DFT results

Task: estimate the r²SCAN result for the La_Sb× defect in LaNa₂SbTe₄ (space group P2/m) (32-atom cell).
Answer: average outward breathing displacement of the defect's nearest neighbours 0.116 angstrom and displacement d_max of the most displaced host atom 0.124 angstrom

Q: What does r²SCAN give for the v_Rh× defect (4-fold site) in scandium rhodium arsenide (ScRh₆As₄) (space group P-6m2) (33-atom cell)?
A: The average outward breathing displacement of the defect's nearest neighbours is -0.109 angstrom and the displacement d_max of the most displaced host atom is 0.173 angstrom.

Task: estimate the r²SCAN result for the v_Pd× defect in kotulskite (palladium monotelluride) (32-atom cell).
Answer: average outward breathing displacement of the defect's nearest neighbours -0.011 angstrom and displacement d_max of the most displaced host atom 0.113 angstrom

Q: What does r²SCAN give for the v_Y× defect (next to 2 As, 1 P and 3 Te) in Y₆As₂PTe₃ (space group P-1) (36-atom cell)?
A: The average outward breathing displacement of the defect's nearest neighbours is 0.017 angstrom and the displacement d_max of the most displaced host atom is 0.089 angstrom.

Q: What does r²SCAN give for the v_S× defect in La₃Se₂S (space group P-3m1) (24-atom cell)?
A: The average outward breathing displacement of the defect's nearest neighbours is 0.049 angstrom and the displacement d_max of the most displaced host atom is 0.050 angstrom.

Task: estimate the r²SCAN result for the La_Sr× defect (site 2 of 2) in sodium strontium lanthanum sulfide (NaSr₂LaS₄) (space group P2/m) (32-atom cell).
Answer: average outward breathing displacement of the defect's nearest neighbours -0.066 angstrom and displacement d_max of the most displaced host atom 0.074 angstrom

Task: estimate the r²SCAN result for a neutral P vacancy in BaPd2PAs (space group I4/mmm) (30-atom cell).
Answer: average outward breathing displacement of the defect's nearest neighbours 0.082 angstrom and displacement d_max of the most displaced host atom 0.098 angstrom

Q: What does r²SCAN+D3(BJ) give for the Sn_Hf× defect in SnHfS₂Te₂ (space group P-3m1) (24-atom cell)?
A: The average outward breathing displacement of the defect's nearest neighbours is 0.059 angstrom and the displacement d_max of the most displaced host atom is 0.064 angstrom.

Q: What does r²SCAN give for the As_P× defect in GaIn₃P₂As₂ (space group Fmm2) (32-atom cell)?
A: The average outward breathing displacement of the defect's nearest neighbours is 0.059 angstrom and the displacement d_max of the most displaced host atom is 0.071 angstrom.

Q: What does r²SCAN give for the v_Ag× defect (next to 6 Ca and 3 Sr) in Sr-Ca-Ag compound SrCa₄Ag₂ (space group P2₁/m) (28-atom cell)?
A: The average outward breathing displacement of the defect's nearest neighbours is 0.053 angstrom and the displacement d_max of the most displaced host atom is 0.158 angstrom.

Task: estimate the r²SCAN result for a neutral P vacancy (site 4 of 4) in B3P2Sb (space group P3m1) (48-atom cell) (remark: doubtful: the cell, or its vacuum, may be too small for this result).
Answer: average outward breathing displacement of the defect's nearest neighbours 0.690 angstrom and displacement d_max of the most displaced host atom 0.855 angstrom

Q: What does r²SCAN give for the Rh_Hf× defect in Hf-Rh-In compound Hf₃Rh₂In₃ (space group P31m) (48-atom cell)?
A: The average outward breathing displacement of the defect's nearest neighbours is -0.065 angstrom and the displacement d_max of the most displaced host atom is 0.243 angstrom.